DFT results

α-cristobalite SiO₂(101) with a single-silanol density of 4.9 nm⁻², band of the C-C stretch of CH bonded to two C and Hf (mixed with the bend of CH bonded to two C and Hf; C-C stretch of CH3 bonded to C; the 3rd highest in wavenumber of 3 such; 2 modes per cell) at the reacting site after the step O-H* + Hf(MeCp)2Me(OMe) → O-Hf(MeCp)2Me* + MeOH, A_cell = 1.6 nm² by DFT-PBEsol (remark: not checked against measurements; the product may have lower forms; rough, from few k-points) => infrared intensity per cell, sum of the two in-plane polarizations 2.3 km/mol